Computed values

When a nitrogen interstitial defect (Nᵢ) in cobalt (Co) [No. 225] (ferromagnetic state, most favorable site, N–Co coordination number 6) is calculated with RPBE (remark: rough, from a coarse k-mesh), the relaxation volume is 4.8 Å³. We ran PBEsol on a tungsten interstitial defect (Wᵢ) in theta-aluminum oxide (at the lowest point of the migration energy curve) (remark: a rival form or path lies close; not checked against measurements) and found that its relaxation volume (charge +2, Fermi level at the valence band top) is 21.3 Å³ and its relaxation volume (charge +2, Fermi level at the conduction band bottom) is 35.6 Å³. We ran HSE06 on a hydrogen–hydrogen defect pair (Hᵢ–Hᵢ) in β-gallium(III) oxide (ground-state structure at each charge state q) (remark: not checked against measurements) and found that its relaxation volume (charge 0) is 6.8 Å³, its slope of the formation energy with tensile biaxial strain in the (001) plane (charge 0) is -127 meV/% and its slope of the formation energy with tensile strain under uniaxial stress along [100] (charge 0) is -56 meV/%. We ran r2SCAN on a boron substitutional on aluminum (B_{Al}) in nickel monoaluminide (NiAl) [No. 221] and found that its relaxation volume (216-site supercell) is -7.2 Å³, its distance from the defect atom to the nearest Ni atom is 2.27 Å and its Bader charge of the B defect atom is -0.28 e. We ran HSE06 on substitutional palladium (Pd_{Si}) in silicon-I (ground-state structure at each charge state q) and found that its relaxation volume (charge +2, Fermi level at the valence band top) is -0.3 Å³, its relaxation volume (charge +2, Fermi level at the conduction band bottom) is -6.0 Å³, its slope of the formation energy with tensile biaxial strain in the (001) plane (charge +2, Fermi level at the valence band top) is 2 meV/% and its slope of the formation energy with tensile strain under uniaxial stress along [110] (charge +2, Fermi level at the valence band top) is 1 meV/%. We ran DD-r²SCAN on a boron–carbon defect pair (B_{Si}–C_{Si}) in β-silicon nitride (ground-state structure at each charge state q) (remark: not checked against measurements) and found that its relaxation volume (charge 0) is -11.2 Å³. When Cl on C's site next to interstitial H in 4H-SiC [P63mc] (in its lowest form at each charge) is calculated with DD-r²SCAN (remark: not checked against measurements), the relaxation volume (charge +1, Fermi level at the valence band top) is 14.3 Å³, the relaxation volume (charge +1, Fermi level at the conduction band bottom) is 14.8 Å³, the slope of the formation energy with tensile biaxial strain in the (001) plane (charge +1, Fermi level at the valence band top) is -411 meV/%, the slope of the formation energy with tensile strain under uniaxial stress along [100] (charge +1, Fermi level at the valence band top, minimum over orientations) is -167 meV/% and the slope of the formation energy with tensile strain under uniaxial stress along [100] (charge +1, Fermi level at the valence band top, maximum over orientations) is -157 meV/%. When a chlorine–vacancy defect pair (Cl_{O}–v_{O}) in C-type yttria (at the lowest point of the migration energy curve) is calculated with r2SCAN (remark: a rival form or path lies close; not checked against measurements), the relaxation volume (charge +3, Fermi level at the valence band top) is 14.0 Å³ and the relaxation volume (charge +3, Fermi level at the conduction band bottom) is 27.0 Å³.